With GGA-PBEsol, we obtain for the (100) surface of YIrPtSi2 (space group P4/nmm) (6.1 Å film) a work function φ of 4.38 eV.